Calculated properties

We ran r2SCAN+rVV10 on Si3SbBr (space group P3m1) and found that its magnetic moment is 0.00 μ_B/atom.